Calculated properties

A B–B defect pair (B$_\text{C}$–B$_\text{C}$) in 3C-silicon carbide in F$\bar{4}$3m (3C polytype, charge +1, spin 1/2, about Cs symmetry, nucleus: Si with 2 C at 1.83 to 1.84 Å and 2 B at 1.98 Å, 1.98 Å from the atom with the most spin) was studied in HSE (remark: probably depends on the cell's size; the isotropic part lacks core polarization), where its isotropic ²⁹Si hyperfine coupling a equals 13.2 MHz and its axial ²⁹Si hyperfine coupling b (A∥ = a + 2b) equals 3.86 MHz.

Within transition-state theory on RPBE with r2SCAN+rVV10's prefactor, a lone W adatom on two epitaxial Nb monolayers strained to the in-plane lattice of the underlying Ta(110) (remark: not checked against measurements; the added element's arrangement is assumed) is found to have a rate per path of hopping in the easiest direction (25 °C) of 8700 s⁻¹, a rate per path of hopping in the easiest direction (100 °C) of 390000 s⁻¹, a rate per path of hopping in the easiest direction (250 °C) of 3.1e+07 s⁻¹ and a rate per path of hopping in the easiest direction (400 °C) of 3.4e+08 s⁻¹.

A Si dangling bond (backed by three Si, a centre of the Pb family) near the interface of SiO$_2$ on (001)-oriented Si (0.9 Å into the Si from interface 1, total charge 0, reaction: Si• + H2 → Si-H + H) was studied in r²SCAN (remark: one path at one site in one model; the same calculation in HSE06 missed its lab check), where its reaction energy from separated reactants to separated products equals 1.17 eV.

Within PBE0-D3(BJ)//ωB97X-D3(BJ), the protonolysis reaction SnCl$_2$I$_2$(g) + HI(g) → SnClI$_3$(g) + HCl(g) (remark: the same calculation in ωB97M-V missed its lab check on activation energies) is found to have an activation enthalpy at 298 K (from separated reactants, singlet path) of 53.5 kJ/mol.

one P atom on suspended 1H-WSe$_2$ monolayer with a closest-spaced top–bottom pair of Se vacancies was studied in RPBE-D3(0) on r2SCAN+rVV10 geometries (remark: barely checked against measurements), where its binding energy (at its deepest site, against the free atom, positive if bound) equals 4.32 eV and its energy relative to an adatom on the pristine sheet (at its deepest site) equals -3.78 eV.

palladium replacing one aluminum atom in the outermost layer of the (110) surface of RhAl terminated by aluminum and rhodium was studied in BEEF-vdW on rescaled rev-vdW-DF2 geometries (remark: the same calculation in rev-vdW-DF2 missed its lab check on pure metals), where its substitution energy (Pd taken from solid Pd, Al returned to solid Al) equals 1.70 eV and its segregation energy (from the like site 4.3 Å deep, negative if this site is favored) equals -0.73 eV.

Within r²SCAN, O vacancy with 2 added F atoms near the amorphous ZrO$_2$/amorphous SiO$_2$ interface (in the amorphous ZrO$_2$, 0.3 Å away from interface 1) (remark: one site in one model; shallow levels aren't counted) is found to have a stable charge across the gap of amorphous ZrO2 of 0.00 e.

Within TASK on r2SCAN geometries, AlN (space group P63mc) doped with 1.3×10²¹ cm⁻³ P (2.78% of the N sublattice) (neutral dopants arranged periodically, fixed undoped r2SCAN cell, without spin-orbit interaction) (remark: not checked against measurements) is found to have a band velocity relative to the undoped band's (corrected for the array's band folding, conduction band, at the level that one electron per dopant would reach) of 0.95, a spectral weight kept by the unfolded band (conduction band, at the level that one electron per dopant would reach) of 82 %, a share of the band on P (conduction band, at the level that one electron per dopant would reach) of 3.3 % and a share of the band on the replaced atom before doping (conduction band, at the level that one electron per dopant would reach) of 1.0 %.

Within ωB97X-D3(BJ), the gas-phase reaction Hf(MeCp)2(CH3)2 + Si(OH)(CH3)(OSiH3)2 → Hf(OSi(CH3)(OSiH3)2)(MeCp)2(CH3) + CH4 (second reactant: a molecular model of a silanol beside a methyl; surface modeled: a low-k organosilicate) is found to have an activation entropy at 298 K and 1 bar (from separated reactants, singlet path) of -234.9 J/(mol K) and a zero-point contribution to the activation enthalpy (from separated reactants, singlet path) of 5.5 kJ/mol.

H_i in a-In-Si-O (In:Si = 14:1) (number of atoms: 152, sample index: 6) was studied in HSE06 (relaxed in HSE06) (remark: a learned potential made the glass; not checked against measurements; the RPA puts such levels lower in energy; the trap may ionise in a larger cell), where its transition level below conduction band (+1/-1, between each charge's most stable site) equals -1.00 eV.

Within r2SCAN+rVV10, ZrO$_2$ (polar orthorhombic, No. 29) doped with Ba and Mo on 3.12% and 3.12% of the cation sites respectively (fully relaxed Zr$_{30}$BaMoO$_{64}$ supercell, one special quasi-random structure) is found to have a mean Born effective charge of Ba of 2.94 e, a mean Born effective charge of Zr of 5.40 e, a mean Born effective charge of Mo of 6.41 e and a mean Born effective charge of O of -2.68 e.

Within r²SCAN, an O atom (bonded to 3 In and 1 Ga; 3.69 Å from the defect) at interstitial H (charge -1; as H on metal; nearest metals Zn at 1.8 Å, In at 1.9 Å, Ga at 2.6 Å, Ga at 3.0 Å and In at 3.0 Å) in amorphous indium gallium zinc oxide with an atomic ratio of In:Ga:Zn = 3:2:1 (remark: not checked against measurements; a learned potential made the glass; usually not the lowest form at this charge; without the cell's charged background, about 0.2 eV higher per unit of positive charge; with the core hole its sign may differ) is found to have an initial-state O 1s binding-energy shift (relative to its element's mean in the defect-free film) of -0.06 eV and an initial-state O 1s binding-energy shift (relative to the same atom without the defect) of 0.06 eV.

The ligand transfer F* + TiCl4 → Cl* + TiFCl3, which hands Cl to a top Zr atom (originally bonded to 5 F and 3 O; already with 1 Cl in place of as many F) on fluorinated monoclinic ZrO2(-111), with 18.0 F per nm² (1.33 nm² cell) was studied in RPBE//r2SCAN+rVV10 (remark: not checked against measurements; the ligand ends on another atom; the starting surface has a lower form; the surface is metastable, as it has a lower form), where its reaction energy (from the separated reactants to the separated products) equals 0.18 eV and its desorption energy of the gaseous product equals -1.47 eV.

Within PBEsol with a finer k-mesh on r2SCAN+rVV10 geometries, a shorted capacitor of wurtzite GaN (0001) between V-ended VN(111) electrodes (8 cation planes thick, rock-salt VN strained to fit the film, single domain) (remark: the same calculation in r2SCAN+rVV10 missed its lab check; an interface reacted; carriers spilled into the film in r2SCAN+rVV10, so barriers and fields reflect a pinned band edge, not the interface; includes any change in the interface's bonding) is found to have a change in the electron barrier on polarization switching (pointing away from the electrode minus toward it) of -1.99 eV.

Within PBEsol ΔSCF on r2SCAN geometries, an O atom (bonded to 3 Al at 1.77 to 1.88 Å; 2.4 Å from the defect's centre; 3.7 Å into the amorphous Al2O3 from the electrode's outer plane) at an O vacancy (2.2 Å into the amorphous Al2O3 from the electrode's outer plane) in a stack of TiN(001)/amorphous Al$_2$O$_3$/TiN(001) (remark: atoms' shifts narrowly missed their lab check; one small model of the interface; the stack has a lower, rebuilt form; the shift's zero is unsure by a few tenths of an eV) is found to have a core-level O 1s binding-energy shift (relative to the mean line 3 to 5.5 Å from the metal in the amorphous Al2O3 without the defect) of 0.00 eV, an initial-state part of the O 1s shift (relative to the mean line 3 to 5.5 Å from the metal in the amorphous Al2O3 without the defect) of 0.37 eV and a final-state (screening) part of the O 1s shift (relative to the mean line 3 to 5.5 Å from the metal in the amorphous Al2O3 without the defect) of -0.37 eV.

the dissociation of adsorbed CH$_3$CH$_2$OH into adsorbed CH$_3$CH$_2$O and H on CH$_2$CHCHCH$_2$-precovered Mo(110) (1.8 CH$_2$CHCHCH$_2$ per nm²) (periodic surface cell of 1.12 square nanometres) was studied in harmonic transition-state theory on optB88-vdW//rev-vdW-DF2 (remark: the same calculation in rev-vdW-DF2 missed its lab check on clean surfaces' barriers; the layer has a lower arrangement that the search missed; any barrier to entering the layer is left out), where its log10 of the reaction probability per collision from the gas (300 °C, if the layer doesn't block it) equals 0.0.

The ligand transfer F* + AlCl3 → Cl* + AlFCl2, which hands Cl to a top Mg atom (originally bonded to 5 F) on MgF$_2$ (110) surface (in-plane supercell area: 1.58 nm2) was studied in r2SCAN+rVV10 (remark: not checked against measurements; the ligand ends on another atom), where its reaction energy (from the most strongly bound state found to the separated products) equals 2.86 eV.

Mg on B's site next to a vacancy of N in BN in F-43m (charge +1, spin 1/2, about C3v symmetry, nucleus: B with 4 N at 1.54 to 1.61 Å, 2.36 Å from the atom with the most spin, mean of 3 alike) was studied in r2SCAN on HSE06 geometries, where its quadrupole coupling eQVzz/h of ¹¹B equals 0.81 MHz and its net spin on the atom (in its Voronoi cell) equals 0.006 electrons.

Within PBEsol on r2SCAN geometries, Mg diffusing interstitially in tantalum nitride in P$\bar{6}$2m (remark: not checked against measurements) is found to have a migration barrier (along [001]) of 0.73 eV and a migration barrier (in all three dimensions) of 0.95 eV.

Mode I cleavage on (10$\bar{1}$0) in hafnium disulfide in P$\bar{3}$m1 (1T polytype, stepped cleavage in a 3.63 × 11.75 Å cell) was studied in optB88-vdW on rescaled r2SCAN+rVV10 geometries (remark: not checked against measurements; may depend on the slab's thickness), where its relaxed work of separation (both faces together, for the lowest structure found in r2SCAN+rVV10) equals 1.514 J/m².

Within HSE06 on r2SCAN geometries, a Zn atom (neighbours O at 1.91, 2.01 and 2.06 Å; H at 1.63 Å; nearest metal Zn at 2.78 Å; 1.63 Å from the defect) at an O vacancy holding one H (charge 0; as H on metal; the missing O was bonded to 1 In and 2 Zn; nearest metals Zn at 1.7 Å, Zn at 2.0 Å, In at 2.3 Å, Zn at 3.0 Å and Zn at 3.1 Å) in amorphous indium gallium zinc oxide with an atomic ratio of In:Ga:Zn = 1:1:2 (remark: a learned potential made the glass; this form is never the stable one in HSE06) is found to have a net s spin on the atom (in its PAW sphere) of 0.003 electrons, a net p spin on the atom (in its PAW sphere) of 0.005 electrons and a net d spin on the atom (in its PAW sphere) of 0.000 electrons.

Within r²SCAN, a substrate-free layer, 0.99 nm thick, parallel to the (110) plane of copper dialuminide in I4/mcm (9-atomic-layer slab with two Al-terminated surfaces, each cleaved 1.35 Å above the underlying Al layer, top side carrying an ordered Cl adlayer of 4.9 × 10¹⁴ atoms/cm²) is found to have a relaxed interlayer spacing (layers 1 and 2 from the top) of 1.380 Å, a relaxed interlayer spacing (layers 2 and 3 from the top) of 0.666 Å and a relaxed interlayer spacing (layers 3 and 4 from the top) of 0.875 Å.

Within HSE06 on r2SCAN geometries, an In atom (bonded to 5 O; 2.70 Å from the defect) at interstitial H (charge -1; as a hydroxyl; nearest metals Zn at 2.1 Å, Zn at 2.3 Å, Zn at 2.4 Å, In at 2.5 Å and In at 2.7 Å) in amorphous indium gallium zinc oxide with an atomic ratio of In:Ga:Zn = 2:1:3 (remark: such values missed their lab check, which had only other elements; a learned potential made the glass; the structure isn't a minimum in HSE06; metals trap two of the electrons, and in HSE06 such forms are almost never as stable as charge +1; includes a lasting rearrangement of the glass) is found to have a quadrupole coupling C_Q of ¹¹⁵In of 144 MHz.

Within ωB97M-V/SMD//B3LYP-D4, the aqueous cleavage of the B-O bond of [BF3-OH]⁻ by HF with H3O⁺ (3 further explicit waters, etchant at 1 mol/L, its parts already together, direct path with no adduct) (remark: this method missed its lab check) is found to have a Gibbs energy of the reactant complex relative to the separated reactants (25 °C) of -5.9 kJ/mol.